Computed values

| Crystal | Case | Method | Remark | Result |
|---|---|---|---|---|
| amorphous O0.6In0.4 | Gd atom occupying an In site (Gd_{In}), average over sites | HSE06 | this method missed its lab check; a learned potential made the glass | Et − EV, vertical transition +1 → 0 2.28 eV; Ec − E_vert(+1→0) -0.12 eV |
| amorphous Zr61Si39 | - | r2SCAN | a learned potential made the glass | DC electrical resistivity at 300 K in the Kubo–Greenwood formalism 214 uOhm cm |
| amorphous Ge19Se8Te73 | - | r²SCAN with HSE06's shift | a learned potential made the glass; this method failed a lab check: Tauc gap, between like materials | calculated E_Tauc 0.696 eV |
| amorphous Ta0.75La0.19Zn0.06O2.22 | - | r²SCAN+rVV10 | a learned potential made the glass | ⟨Z*⟩ of La 4.44 e; ⟨Z*⟩ of O -2.41 e; ⟨Z*⟩ of Ta 5.87 e; ⟨Z*⟩ of Zn 2.39 e |
| amorphous In19Sb49Te32 | - | r²SCAN+rVV10 | a learned potential made the glass; this method failed its lab check; its conductivities tend to be low | κ at 300 K in the Allen-Feldman model 0.170 W m⁻¹ K⁻¹; thermal diffusivity α at 300 K 0.138 mm²/s |
| amorphous As10Se60S30 | - | r²SCAN+rVV10 | a learned potential made the glass | dielectric constant (electronic part) 6.60; static relative permittivity 8.03 |
| amorphous TiO2 | Ru on Ti's site, mean over sites | HSE06 | this method failed its lab check; a learned potential made the glass | transition level ε(−1/−2) measured from the VBM 3.40 eV; transition level ε(−1/−2) measured down from the CBM 0.84 eV |
| amorphous B0.69Ca0.31O1.345 | - | r²SCAN+rVV10 | a learned potential made the glass; this method failed its lab check; its conductivities tend to be low | κ at 300 K in the Allen-Feldman model 0.731 W m⁻¹ K⁻¹; thermal diffusivity α at 300 K 0.348 mm²/s |